CdTe (cadmium telluride) (space group No. 216), slip by 1/6[11-2] on the (111) plane, slip between the narrowly spaced planes (glide set), biaxial in-plane strain of +2% by PBEsol on r2SCAN geometries (remark: not checked against measurements) -> γus (normal relaxation only) 499 mJ/m², generalised stacking fault energy at complete slip, with relaxation restricted to the normal direction 15.5 mJ/m²
gaseous SiI(OMe)2, name: iododimethoxosilicon by ωB97M-V//ωB97X-D3(BJ) -> Si 3p component of the MO emptied upon vertical ionization 29 %, Si 3s component of the MO emptied upon vertical ionization 24 %, I 5p component of the MO emptied upon vertical ionization 22 %, O 2p component of the MO emptied upon vertical ionization 18 %, portion of the vertically ionised orbital falling outside the shells occupied in the free atoms 5 %, r_rms (ionized orbital, vertical ionization) 2.0 angstrom
CuAl2 (space group I4/mcm), randomly placed Cu atoms on Al sites, 6.2 per 100 lattice sites, or 9% of the Al sites by GGA-PBEsol -> N(EF) 0.38 states/(eV atom)
polar orthorhombic (Pca21) ZrO2 with Gd on 6.25% of the cation sites, Ce on 3.12% of the cation sites and compensating vacancies on 1.56% of the O sites, stress-free, one quasi-random Zr29Gd2CeO63 cell, uniform polarization reversal with oxygen crossing the cation planes, through Pbcm by r2SCAN+rVV10 (remark: not checked against measurements) -> activation barrier for ferroelectric switching 129.4 meV per formula unit, E_reversed − E_initial (dopants fixed in place) 16.9 meV per formula unit, half the switched polarization along c 68.1 μC/cm²
MgCl2(10-14), reaction Mg(CH3)* + Cl* → Mg vacancy + MgCl(CH3)(g) at a top Mg atom (originally bonded to 5 Cl), 1.56 nm² cell by ωB97M-V//r2SCAN+rVV10 (remark: not checked against measurements) -> desorption energy of the etching product 2.77 eV
bare (001) face of TiSi2 in the C54 structure (Strukturbericht notation), bis(tert-butylimido)bis(dimethylamido)molybdenum adsorbed, A = 1.57 nm² per cell by RPBE//r2SCAN+rVV10 (remark: not checked against measurements; includes a rearrangement of the surface; the adsorbed molecule has a nearly broken bond; the slab has a lower form) -> energy of molecular adsorption, with negative values meaning bound 0.53 eV
monoclinic HfO2 (space group P21/c), N on O's site, on the O site with 3 Hf neighbours at a mean 2.08 Å, net spin 1 μB at charge +2 and 0 μB at charge +1, in a metastable form at charge +1 by DD-r2SCAN (remark: it has rearranged away from the named sites; one charge is never the lowest (negative U); such values missed their lab check) -> 0 K emission peak width (FWHM) for capture of a CBM electron by the +2 charge state 0.46 eV
gaseous TaF2(NH2)⁺, doublet, cation of: amidodifluorotantalum by ωB97X-D3(BJ) -> zero-point energy 0.813 eV, ω_min (harmonic) 89 cm⁻¹, harmonic wavenumber of the highest-frequency mode 3575 cm⁻¹
bare Mo(110), Cl atom (bonded to 3 Mo of the surface) of the adsorbed product of the step WCl5 → WCl4* + Cl*, coverage 0.89 per nm² by PBEsol ΔSCF on r2SCAN+rVV10 geometries (remark: its lab check passed, but had no case like this; the product may have lower forms) -> BE(Cl 2p3/2) relative to the Fermi edge with single-line experimental calibration 199.37 eV
gaseous CI, name: iodomethylidyne radical by CCSD(T)//ωB97X-D3(BJ) -> first adiabatic ionization energy 8.38 eV
amorphous SiO_x (x = 1.5) in a supercell of composition Si44O66, reaction Si-O + HF → Si-F + H-O of one molecule with one Si-O bond, at a typical bond of length 1.63 Å, where the Si under attack has 3 O and 1 Si neighbors and the departing O has 2 Si, at 137° to the bond by r2SCAN on r2SCAN+rVV10 geometries (remark: barely checked against measurements; the glass is a bond-switching model; probably about 0.2 eV too low, to judge by coupled cluster on molecules) -> TS energy (relative to the isolated molecule and bare glass) 1.07 eV, barrier to reaction from the molecule's energetically most favourable state beside the bond 1.49 eV
adsorbed Ta(CH3CH(CH2)CH3)Br4 on the aluminum-terminated (110) surface of Al3Ta by r2SCAN+rVV10//rev-vdW-DF2 (remark: the same calculation in rev-vdW-DF2 missed its lab check) -> E_form using solid Ta and HBr, CH4 and H2 gases as references -2.68 eV
monoclinic ZrO2 of space group P21/c doped with Gd (6.25% of cation sites) and Sc (6.25% of cation sites), compensated by vacancies on 3.12% of O sites, 0 GPa, Zr28Gd2Sc2O62 quasirandom supercell, single configuration by LDA (remark: not checked against measurements) -> one third of the trace of the optical dielectric tensor 5.14
diamond (C), sulfur at a substitutional site, neutral charge state, defect density 1×10²⁰ cm⁻³ by HSE06 (partly with r2SCAN force constants) + T-matrix and Boltzmann transport (remark: the same calculation in r2SCAN missed its lab check; from a small supercell, whose images affect the defect strongly; the force constants are rough) -> 200 K lattice thermal conductivity 924 W/(m·K), 400 K lattice thermal conductivity 440 W/(m·K), 600 K lattice thermal conductivity 389 W/(m·K)
low-density amorphous InGaZnO4 (5.53 g/cm³), Ga atom (bonded to 4 O; 3.70 Å from the defect) at interstitial H (charge -1; as H on metal; nearest metals Ga at 1.5 Å, Ga at 2.5 Å, Ga at 2.6 Å, Zn at 3.2 Å and Ga at 3.4 Å) by r²SCAN (remark: not checked against measurements; a learned potential made the glass; usually not the lowest form at this charge; includes a lasting rearrangement of the glass; without the cell's charged background, about 0.2 eV higher per unit of positive charge; with the core hole its sign may differ) -> initial-state Ga 1s core-level binding energy shift relative to the Ga average in the defect-free film -0.36 eV, initial-state Ga 1s core-level shift (CLS) from the same atom's binding energy in the pristine structure -0.58 eV
Y adatom on Al/Y-terminated C15 Al2Y(110), ideal bulk truncation, energetically most favorable termination by GGA-PBEsol (remark: the same calculation in r2SCAN missed its lab check on pure metals' adatoms; its lowest form is Y on Al's site plus Al adatom; a lower path may exist; this ideal face wouldn't be stable in equilibrium) -> migration energy Em for motion across [-110] 2.32 eV, Q⊥ (E_f + Em) for diffusion perpendicular to [-110], stoichiometric crystal at 300 °C 2.80 eV, migration energy barrier Em across [-110] with respect to the path's lowest metastable configuration 2.02 eV
interstitial fluorine in amorphous indium gallium zinc oxide (In:Ga:Zn = 1:3:6), mean over 3 sites with 3 Zn around the defect's anion, Fermi level at the conduction band minimum, against ½F2 by HSE (remark: a learned potential made the glass; not checked against measurements) -> E^f (q = -1) -3.46 eV
polar Pca2₁ phase of Hf0.5Zr0.5O2 with 6.25 cat.% Y and compensating vacancies on 1.56% of O sites, (001) film, -1% biaxial strain, Hf15Zr15Y2O63 SQS cell, homogeneous polarization switching with polar and spacer layers interchanged by r2SCAN+rVV10 (remark: this method missed its lab check; real films switch at far lower fields) -> intrinsic coercive field for forward switching, from the steepest slope of the energy path 10.8 MV/cm, intrinsic coercive field from max. dE/dP along the path, backward switching 8.3 MV/cm
perovskite-type SrZrO3, P21/c film in (111) orientation, strained +2% along both in-plane directions by r2SCAN+rVV10 (remark: not checked against measurements) -> avg. bond distance for Sr 2.699 angstrom, smallest nearest-neighbor distance around Sr 2.535 angstrom, effective co-ordination number of strontium 7.9, max. Sr displacement from ideal site 0.20 angstrom, avg. bond distance for Zr 2.112 angstrom, smallest nearest-neighbor distance around Zr 2.104 angstrom
Cu2O(100) with 5.6 bridging OH per nm² (a model of copper's native oxide), reaction C6H11O* + H2 → C6H12O + H* at a full inhibitor layer of 3-hexyne (bound by hexyne + H* → C6H11*; 2.8 per nm²), 1.43 nm² cell by r2SCAN+rVV10 (remark: an unconfirmed saddle) -> Bader partial charge on the reacting O atom in the transition-state structure -1.19 e
CH2OH_ads → HCHO_ads + H_ads on silicon-terminated tetragonal MoSi2(112) by harmonic transition-state theory on RPBE//rev-vdW-DF2 -> decadic logarithm of the forward rate coefficient in s⁻¹ at 200 °C -0.1, decadic logarithm of the forward rate coefficient in s⁻¹ at 300 °C 2.0, decadic logarithm of the forward rate coefficient in s⁻¹ at 400 °C 3.4, base-10 logarithm of the per-site reverse rate constant in s⁻¹ at 300 °C and unit coverages -1.5
amorphous In-Ga-Zn oxide (In:Ga:Zn = 10:1:1), O atom (bonded to 3 In at 2.03 to 2.19 Å), defect-free, quenched sample 3 by HSE06 on r2SCAN geometries (remark: such values missed their lab check; a learned potential made the glass) -> ¹⁷O quadrupolar coupling constant C_Q 3.64 MHz
wz-AlN with Si and compensating vacancies on 6.25% and 2.08% of the cation lattice sites, respectively, (0001) film, εxx = εyy = +1%, single SQS cell (Al44Si3N48) by r²SCAN (remark: not checked against measurements) -> basal-plane static dielectric constant at fixed strain 8.11, static dielectric constant parallel to c at constant strain, ε∥^S 9.52
clean NiO(100), reaction Ni(CH3COO)2* + 2 H* (on O) → Ni vacancy holding 2 H + Ni(CH3COO)2(g) at a top Ni atom (originally bonded to 5 O), surface area of 1.38 nm² per cell by ωB97M-V//r2SCAN+rVV10 (remark: not checked against measurements; a structure isn't fully relaxed; another spin state is close in energy) -> desorption energy of the etching product 3.26 eV